electron-impact ion-pair formation from gas-phase SiH₂(NH₂)₂ yielding SiH₂(NH₂)⁺ and NH₂⁻
functional: r2SCAN-D4//ωB97X-D3(BJ)
remark: not checked against measurements
0 K thermochemical threshold energy: 10.56 eV

gas-phase dissociative ionization e⁻ + PH(NHMe)2 → P(NHMe)2⁺ + H + 2 e⁻
functional: CCSD(T)//ωB97X-D3(BJ)
remark: not checked against measurements
0 K thermochemical threshold energy: 8.82 eV

gas-phase ion-pair formation e⁻ + MoO(acac) → Mo(acac)⁺ + O⁻ + e⁻, acac: acetylacetonato
functional: B2GP-PLYP-D3(BJ)//ωB97X-D3(BJ)
remark: not checked against measurements; a ground state's spin is unsure
0 K thermochemical threshold energy: 11.37 eV

loss of O⁻ from MoO₂Br₂ on gas-phase electron attachment to leave neutral MoOBr₂
functional: PBE0-D3(BJ)//ωB97X-D3(BJ)
remark: not checked against measurements
0 K thermochemical threshold energy: 4.46 eV

gas-phase dissociative ionization e⁻ + InMe(NMe2) → In(NMe2) + CH3⁺ + 2 e⁻
functional: PBE0-D3(BJ)//ωB97X-D3(BJ)
remark: not checked against measurements
0 K thermochemical threshold energy: 10.80 eV

CF₃⁻ formation from CF₃CF₂CH₃ by gas-phase DEA with loss of neutral CH₃CF₂, parent molecule: 1,1,1,2,2-pentafluoropropane
functional: CCSD(T)//ωB97X-D3(BJ)
remark: not checked against measurements
0 K thermochemical threshold energy: 2.39 eV

the gas-phase dissociative ionization e⁻ + SiCl3(NHtBu) → SiCl2(NHtBu)⁺ + Cl + 2 e⁻
functional: PBE0-D3(BJ)//ωB97X-D3(BJ)
remark: not checked against measurements
0 K thermochemical threshold energy: 11.34 eV

gas-phase dissociative ionization e⁻ + AlMe(OSiH3) → AlMe + SiH3O⁺ (rearranged) + 2 e⁻
functional: PBE0-D3(BJ)//ωB97X-D3(BJ)
remark: not checked against measurements
0 K thermochemical threshold energy: 10.51 eV

gas-phase dissociative ionization e⁻ + WCp(CO)(NO) → WCp(CO)⁺ + NO + 2 e⁻
functional: PBE0-D3(BJ)//ωB97X-D3(BJ)
remark: not checked against measurements; a ground state's spin is unsure
0 K thermochemical threshold energy: 10.47 eV

electron-attachment-induced fragmentation of vapor-phase SiHCl₂Br into SiHCl₂⁻ and neutral Br
functional: B2GP-PLYP-D3(BJ)//ωB97X-D3(BJ)
remark: not checked against measurements
0 K thermochemical threshold energy: 1.67 eV

gas-phase dissociative ionization e⁻ + AlMe(NMe2) → Al(NMe2)⁺ + CH3 + 2 e⁻
functional: CCSD(T)//ωB97X-D3(BJ)
remark: not checked against measurements
0 K thermochemical threshold energy: 9.54 eV

gas-phase dissociative electron attachment e⁻ + Te(iPr)F → Te(iPr)⁻ + F
functional: B2GP-PLYP-D3(BJ)//ωB97X-D3(BJ)
remark: not checked against measurements
0 K thermochemical threshold energy: 1.82 eV